* Ag5CuSn2 in Pmm2, -1% biaxial strain in the (010) plane: PET-OMat-S (machine-learned potential) E(ε) − E(0) 0.839 meV atom⁻¹, average of the two in-plane principal stresses (tension taken as positive) -0.642 GPa